DFT results

Q: What does RPA@r2SCAN give for GaAgHf (space group P-6m2)?
A: The formation energy is -0.23 eV per atom.

Q: What does PET-MAD-S 1.6 (machine-learned potential) give for Zn2Pb2SeSTe2 (space group Pm)?
A: The formation energy is -0.59 eV per atom.